First-principles data

| crystal | case | functional | average in-plane Young's modulus of the sheet [N/m] |
|---|---|---|---|
| GeSc2Te4 | atomically thin sheet | PET-OMAD-S (machine-learned potential) | 74.96 |
| MoSTe | atomically thin sheet | PET-OMat-S (machine-learned potential) | 93.48 |